Simulation summary

We ran PBEsol+D3 on I₈Li₄PbSn in P1̄ and found that its hole mass (harmonic mean over directions) is 0.549 m_e. We ran r²SCAN+rVV10 on CrGaSe₃ in Cmc2₁ and found that its hole mass (harmonic mean over directions) is 0.571 m_e and its largest spin moment on one atom is 3.050 μB. When Mg₅O₆Sr in C2/m is calculated with vdW-DF-cx, the hole mass (harmonic mean over directions) is 0.908 m_e. When perovskite cesium calcium hydride is calculated with HSEsol, the hole mass (harmonic mean over directions) is 0.812 m_e, the shear modulus (Hill average) is 21.51 GPa, the Young's modulus (Hill average) is 50.55 GPa, the elastic constant C11 is 55.35 GPa, the elastic constant C12 is 11.18 GPa and the elastic constant C44 is 21.14 GPa. When Au₃Se₄Ta in P4̄3m is calculated with r²SCAN, the hole mass (harmonic mean over directions) is 0.432 m_e, the shear modulus (Hill average) is 16.41 GPa, the Young's modulus (Hill average) is 42.21 GPa, the elastic constant C11 is 62.89 GPa, the elastic constant C12 is 17.86 GPa and the elastic constant C44 is 13.25 GPa. When Mg2Zn8Se2Te3S5 in Pm is calculated with HSE06, the hole mass (harmonic mean over directions) is 0.369 m_e. We ran TM on B₃O₁₅P₃Pb₂Sr in C2 (remark: doubtful) and found that its hole mass (harmonic mean over directions) is 2.050 m_e. When MgSb₂Sn in I4̄2d is calculated with GGA-PBEsol, the hole mass (harmonic mean over directions) is 0.083 m_e, the shear modulus (Hill average) is 15.82 GPa, the Young's modulus (Hill average) is 41.83 GPa, the elastic constant C11 is 52.84 GPa and the elastic constant C12 is 32.25 GPa. When a sheet of Mg2Ga2S5 in P-3m1 (1 layer) is calculated with rVV10, the hole mass (harmonic mean over directions) is 0.566 m_e. We ran AK13 on Ge₄N₄OS in Cm (remark: doubtful) and found that its hole mass (harmonic mean over directions) is 2.097 m_e. When Ag₂AlBSe₄ in I4̄ is calculated with mBEEF (remark: doubtful), the hole mass (harmonic mean over directions) is 0.817 m_e. When ordered PbCd₃Se₂Te₀.₅S₁.₅ in Fmm2 is calculated with GGA-PBEsol (remark: doubtful), the hole mass (harmonic mean over directions) is 0.366 m_e. When hafnium germanate in P4/nbm is calculated with HLE16 (remark: doubtful), the hole mass (harmonic mean over directions) is 5.271 m_e. We ran r²SCAN on SrAg2Te2 in P-3m1 and found that its hole mass (harmonic mean over directions) is 0.266 m_e. When ordered Mg₀.₅Zn₀.₅Se in Cmmm is calculated with GGA-PBEsol, the hole mass (harmonic mean over directions) is 0.614 m_e, the shear modulus (Hill average) is 14.03 GPa, the Young's modulus (Hill average) is 38.53 GPa, the Poisson's ratio (Hill average) is 0.373, the longitudinal speed of sound in a polycrystal is 4.147 km/s and the transverse speed of sound in a polycrystal is 1.865 km/s. We ran AK13 on ordered K₀.₂₅Rb₀.₇₅LiTe in I4mm (remark: doubtful) and found that its hole mass (harmonic mean over directions) is 1.262 m_e.